Calculated properties

* Ti3S4Te2 [No. 156]: rev-vdW-DF2 formation energy -1.2 eV per atom
* GaNaAsH [No. 186]: r²SCAN formation energy -0.4 eV per atom
* BAl4AsSb4 [No. 44]: r²SCAN formation energy -0.1 eV per atom
* Mo4Cu3 [Fmmm]: vdW-DF2 (remark: doubtful: it includes the strain energy of another functional's geometry) formation energy 0.3 eV per atom